| Formula | Space group | Case | Functional | Remark | E_vac − E_F [eV] |
|---|---|---|---|---|---|
| MgSc2Mn (110) | P4/mmm, No. 123 | t_film = 4.5 Å | PBEsol | - | 3.4 |
| Mn4AlC2As (11-20) | P-6m2, No. 187 | t_film = 4.4 Å | r2SCAN | doubtful: the cells may be in different spin or electronic states, so their differences needn't come from the stated change | 4.6 |
| orthorhombic CuGeO3 | - | two-dimensional crystal, 1L | rVV10 | not the ground state; doubtful: the run may have ended in a false, metastable or unconverged electronic or spin state | 6.5 |
| RuCoNi (100) | I4mm, No. 107 | t_film = 10.2 Å | HSE03 | - | 4.2 |